According to r²SCAN+rVV10 with HSE06 band edges, tetragonal SrS2(001) on tetragonal CuInSe2(110) has a VBM of SrS2 relative to CuInSe2 of 0.0261 eV and a CBM of SrS2 relative to CuInSe2 of 1.66 eV.
According to r²SCAN+rVV10 with HSE06 band edges, rhombohedral MgCN2(01-12) on tetragonal SnO2(110) has a VBM of MgCN2 relative to SnO2 of 2.12 eV and a CBM of MgCN2 relative to SnO2 of 4.29 eV.
At the r²SCAN+rVV10 with HSE06 band edges level, F-43m ZnSe(111)B on P-3m1 La2O3(0001), fit 2 shows a VBM of ZnSe relative to La2O3 of 0.988 eV and a CBM of ZnSe relative to La2O3 of -1.94 eV.
At the r²SCAN+rVV10 with HSE06 band edges level, spinel Mg2GeO4(110) on cubic Ge(110) shows a VBM of Mg2GeO4 relative to Ge of -3.49 eV and a CBM of Mg2GeO4 relative to Ge of 1.09 eV.